Calculated properties

Q: What does r²SCAN give for monoclinic Ti3Pd4Sb4 in Pm?
A: The mean Bader charge (Ti) is 1.36 e, the mean Bader charge (Pd) is -0.65 e and the mean Bader charge (Sb) is -0.37 e.